Calculated properties

| Compound | Space group | Case | Method | Remark | Result |
|---|---|---|---|---|---|
| TlTb4Se3 | I4/mmm, no. 139 | - | r2SCAN+rVV10 | - | E_f -1.72 eV per atom |
| WSi | P4/nmm, no. 129 | (110) face | the study of adsorption in HSE06+D4 (starting from r2SCAN's structures) | - | O adsorption energy (HSE06+D4) -0.866 eV |
| Pd5InAs | P4/mmm, no. 123 | - | DFT-r2SCAN | - | modulus of rigidity 59 GPa; Young's modulus E 157 GPa |
| ordered GaSb0.25As0.75 | P-43m, no. 215 | - | a fit to the RPA's screening (on r2SCAN's bands) | - | screening parameter μ 1.18 Å⁻¹ |
| Mg4ZrN4 | P-1, no. 2 | O_i | DFT-r2SCAN | with the framework broken | binding energy of an extra oxygen atom to the host lattice 2.97 eV |
| IrCuB | Fdd2, no. 43 | (210) face | DFT-r2SCAN | - | γ_surf 2.02 J/m2 |
| KGa2PS6 | P1, no. 1 | - | DFT-r2SCAN | - | separation between the STH level and the top of the valence band 1.05 eV; stabilisation energy of the self-trapped hole relative to the delocalised hole 0.39 eV |
| LiCa7V8O16 | C2/m, no. 12 | (010) face | DFT-r2SCAN | - | γ_surf 1.48 J/m2 |